GGA-PBE run on CdTi2 (I4/mmm) finished: lowest optical-branch frequency at the BZ center (negative for an imaginary mode) = 101.3 cm-1
PET-OMAD-S (machine-learned potential) run on PbSnSi6 (R3m) finished: lowest optical-branch frequency at the BZ center (negative for an imaginary mode) = 56.33 cm-1